First-principles data

CoPtCu10 (No. 12); DFT (PBEsol); ΔE_mix vs. Cmmm PtCu5 and Cmmm CoCu5 8.273 meV atom⁻¹; ν_VRH 0.344; longitudinal sound velocity vl (polycrystalline) 4.996 km/s; transverse sound velocity vt of the polycrystalline aggregate 2.438 km/s; Debye temperature from elastic constants 360.0 K